Simulation summary

According to PBEsol on HSE06 geometries, a pair made of hydrogen in an interstitial position and substitutional boron on the carbon site (H_i–B_C) in 3C-CSi (F-43m) (3C polytype, charge +1, spin 1/2, about C2v symmetry, nucleus: Si with 3 C at 1.87 to 1.88 Å and 1 B at 2.01 Å, 2.01 Å from the atom with the most spin, mean of 2 alike) (remark: probably depends on the cell's size) has a spin density integrated over the atom's Voronoi cell of 0.033 electrons.

According to PBEsol on HSE06 geometries, a pair made of substitutional silicon on the hafnium site and substitutional sulfur on the oxygen site (SiHf–SO) in baddeleyite-type HfO2 (charge +1, spin 1/2, on the O site with 4 Hf at a mean 2.20 Å, about C1 symmetry, nucleus: Hf with 6 O at 1.99 to 2.22 Å and 1 S at 2.57 Å, 2.57 Å from the atom with the most spin) (remark: this charge is never the stable one) has a spin density integrated over the atom's Voronoi cell of 0.021 electrons.